According to DFT (r2SCAN), CaY2ScCo [P4/mmm] has an atomic volume of 28.6 Å³/atom.

At the DFT (r2SCAN) level, Sc6SiTe3S2 [C2/m, monoclinic] shows an atomic volume of 21.9 Å³/atom.

At the r2SCAN+U level, Ca2MnO3 [Immm, orthorhombic] shows an atomic volume of 12.8 Å³/atom.

According to r2SCAN+rVV10, GaPaI6 [C2/m, monoclinic] has an atomic volume of 42.8 Å³/atom.

According to r2SCAN+rVV10, Ba6Te3SeBr2 [C2/m] has an atomic volume of 39.1 Å³/atom.

According to DFT (r2SCAN), BaGeO2(OH)2 [Cc] has an atomic volume of 13.1 Å³/atom.

According to r2SCAN+U, MgMoF5 [P2_1/c, monoclinic] has an atomic volume of 13.3 Å³/atom.

At the DFT (r2SCAN) level, RbLu2CuSe3S [Cmcm, orthorhombic] shows an atomic volume of 24.5 Å³/atom.